Simulation summary

When interstitial iron in 4H-carborundum (total magnetization (μB): 3 for q = +1, 2 for q = 0, metastable minimum for q = 0) is calculated with HISS + one-dimensional multiphonon theory with HSE06 coupling (remark: other routes probably dominate; depends on where the coupling is taken; such values missed their lab check badly, and real capture can be far faster), the direct multiphonon capture cross-section at 300 K (electron capture at charge +1) is 1.1e-18 cm².

When a molybdenum-for-hafnium substitution in monoclinic hafnium(IV) oxide (spin magnetic moments of 2 and 1 μB in charge states -2 and -3, respectively) is calculated with HSE06 + one-dimensional multiphonon theory (remark: one charge is never the lowest (negative U); the carrier changes its orbital on the way; from an extrapolated curve; such values missed their lab check badly, and real capture can be far faster), the direct multiphonon capture cross-section at 300 K (electron capture at charge -2) is 1.3e-22 cm², the direct multiphonon capture cross-section at 450 K (electron capture at charge -2) is 1.2e-20 cm², the direct multiphonon capture coefficient at 300 K (electron capture at charge -2) is 1.2e-15 cm³/s and the activation energy of the capture cross-section near 300 K (electron capture at charge -2) is 0.33 eV.

When interstitial iridium in β-trisilicon tetranitride (spin magnetic moments of 2 and 1 μB in charge states +1 and 0, respectively) is calculated with HSE06 + one-dimensional multiphonon theory (remark: from an extrapolated curve; depends on where the coupling is taken; such values missed their lab check badly, and real capture can be far faster), the direct multiphonon capture cross-section at 300 K (hole capture at charge 0) is 2.1e-19 cm², the direct multiphonon capture cross-section at 150 K (hole capture at charge 0) is 3.8e-20 cm², the direct multiphonon capture cross-section at 450 K (hole capture at charge 0) is 9.5e-19 cm², the direct multiphonon capture coefficient at 300 K (hole capture at charge 0) is 2.4e-12 cm³/s and the activation energy of the capture cross-section near 300 K (hole capture at charge 0) is 0.08 eV.

We ran DD-r2SCAN + one-dimensional multiphonon theory with HSE06 coupling on a complex of a silicon vacancy and interstitial lithium in diamond cubic elemental silicon (Fd-3m) (spin magnetic moments of 2 and 1 μB in charge states -1 and -2, respectively) (remark: the spin is unsure; such values missed their lab check badly, and real capture can be far faster) and found that its direct multiphonon capture cross-section at 300 K (electron capture at charge -1) is 1.2e-16 cm².

When a complex of a lithium-for-gallium substitution and a vacancy on the nitrogen sublattice in hexagonal gallium mononitride (total magnetization (μB): 1 for q = 0, 0 for q = -1, metastable minimum for q = -1) is calculated with DD-r2SCAN + one-dimensional multiphonon theory with HSE06 coupling (remark: one charge is never the lowest (negative U); such values missed their lab check badly, and real capture can be far faster), the direct multiphonon capture cross-section at 300 K (electron capture at charge 0) is 1.3e-17 cm².